Computed values

1. monoclinic HfO2 in P21/c, S on O's site next to Ti on Hf's site, charge -2, spin 1, on the O site with 3 Hf at a mean 2.08 Å, about C1 symmetry, nucleus: Hf with 6 O at 2.02 to 2.29 Å and 1 S at 2.51 Å, 3.46 Å from the atom with the most spin: PBEsol on HSE06 geometries N↑ − N↓ in the atom's Voronoi cell 0.016 electrons
2. 4H-SiC, defect pair of a Ga-for-Si substitution and the C self-interstitial, 4H polytype, charge 0, spin 1/2, on the quasi-cubic site of Si, about Cs symmetry, nucleus: Si with 5 C at 1.84 to 1.98 Å, 1.97 Å from the atom with the most spin: DD-PBE0 on HSE06 geometries N↑ − N↓ in the atom's Voronoi cell 0.048 electrons